Computed values

fluorite-type CoSi2 (Fm-3m), -1.2% biaxial strain in the (001) plane
functional: PW91
density of states within about 0.2 eV of the Fermi energy: 0.347 states/eV per atom
⟨v_F⟩: 7.358 10⁵ m/s
E_strained − E_unstrained: 2.152 meV atom⁻¹

RbNiFeAs2 (I-4m2, no. 119)
functional: DFT-PBEsol
computed VBM–CBM gap: 0.00 eV